{"compound": "Ca₂Pd₂Al₄SiGe", "space_group": "Amm2", "method": "PET-MAD-S 1.6 (machine-learned potential)", "volume per atom [Å³ per atom]": 18.8}
{"compound": "Mg₆Pd₂AlGa", "space_group": "Pmm2", "method": "DFT-PBEsol", "mean density of states in a window of roughly ±0.4 eV centred on EF [states/eV per atom]": 0.362}